Within DFT-HSE06, Cs3 Cu1 F6 in P-1 (pressurized to 2 GPa) is found to have an a-axis length of 6.434 Å, a lattice parameter b of 6.452 Å, a c-axis length of 6.569 Å, a theoretical density of 4.839 g cm⁻³, a ⟨d_NN⟩ of 2.204 Å and a shortest Cs nearest-neighbour distance of 2.784 Å.
Within DFT-PBEsol, Al1 Zr2 in I4/mmm (in the unit cell of Ti2Al) is found to have a DOS within ~0.2 eV of E_F of 0.741 states/eV per atom, a Fermi-surface average of v_F of 4.334 10⁵ m/s, a Drude ħω_p (rms average over x, y and z) of 5.305 eV, a Drude plasma frequency for light polarized in the basal plane of 5.917 eV, a Drude plasma frequency for light polarized along c of 3.794 eV and a directionally averaged resistivity–mean free path product of 8.890 10⁻¹⁶ Ω m².
Within DFT-HSE06, HfTaNb in Imma is found to have an average volume per atom of 19.9 Å^3/atom.
Cd1 In2 Se1 Te3 in P1 was studied in PET-OMat-S+D3(BJ) (machine-learned potential), where its modulus of rigidity (Hill average) equals 15.31 GPa, its isotropic Young's modulus in the Voigt–Reuss–Hill (VRH) scheme equals 38.88 GPa, its maximum phonon frequency at Γ (simulation cell) equals 191.5 cm^-1, its ν_VRH equals 0.270, its v_L (polycrystal) equals 2.907 km s⁻¹ and its transverse wave speed c_T in a polycrystalline solid equals 1.633 km s⁻¹.